Calculated properties

Q: What does r2SCAN+rVV10 give for a gain peak (mostly the O-H stretch of OH bonded to three Y) in the infrared difference spectrum (after less before, reacting groups only, field normal to the surface, 20 cm-1 line width) of the step O-H* + MoO2Cl2 → O-MoO2Cl* + HCl on hydroxylated (111) facet of bixbyite-structured Y₂O₃ with 3.1 bridged OH groups/nm² (1.9 nm² surface cell) (remark: not checked against measurements; the product may have lower forms)?
A: The height-matched single-line IR intensity gained per simulation cell is 11 km/mol.

Q: What does r2SCAN+rVV10 give for a gain peak (mostly the bend of CH bonded to two C and Ir) in the infrared difference spectrum (after less before, reacting groups only, field normal to the surface, 20 cm-1 line width) of the step O-H* + Ir(MeCp)(chd) → O-Ir(chd)* + MeCpH (chd = 1,3-cyclohexadiene) on hydroxylated (101) face of α-cristobalite SiO₂ with 4.9 OH nm⁻² present as single silanols (1.6 nm² surface cell) (remark: not checked against measurements; the product may have lower forms)?
A: The height-matched single-line IR intensity gained per simulation cell is 3.3 km/mol.